DFT results

| formula | symmetry | case | functional | remark | substitution energy [eV] |
|---|---|---|---|---|---|
| trigonal Ta6CoSn2 | P31m, no. 157 | Pb dopant on a Sn site, site fraction 1/6 | HSE | doubtful: it includes the strain energy of another functional's geometry | 1.2 |
| hexagonal BaZnPb | P6_3/mmc, no. 194 | Cd dopant on a Zn site, site fraction 1/8 | HSE | doubtful: it includes the strain energy of another functional's geometry | 0.0 |
| Sc2ZnGa | P4/mmm | Sn substituting for Ga, 1 in 8 | SOGGA | doubtful: it includes the strain energy of another functional's geometry | 0.0 |
| monoclinic Ga2AlPAs2 | Cm, no. 8 | Sb dopant on an As site, site fraction 1/10 | PET-OMAD-S+D3(BJ) (machine-learned potential) | - | 0.6 |
| Ta2RuSi2 | C2/m | As substituting for Si, 1 in 12 | r2SCAN+SOC | doubtful: it includes the strain energy of another functional's geometry | 1.2 |
| Al6Ge5 | R-3c | Mo substituting for Al, 1 in 24 | MACE-MPA-0 (machine-learned potential) | - | 1.2 |
| orthorhombic W2NiB2 | Immm, no. 71 | Al dopant on a B site, site fraction 1/14 | GGA-PBEsol | - | 2.6 |
| tetragonal MgCdZn2Se4 | I-42m, no. 121 | P dopant on a Se site, site fraction 1/16 | r²SCAN | - | 2.4 |